Computed values

DFT-HSE06 run on alpha-quartz SiO2 [P3221], interstitial N, net spin 1 μB at charge 0 and 0 μB at charge -1 (remark: such values missed their lab check) finished: photoluminescence linewidth at 0 K for recombination of a conduction-band electron with the defect in charge state 0 = 0.56 eV, 0 K emission peak width (FWHM) for capture of a VBM hole by the -1 charge state = 0.62 eV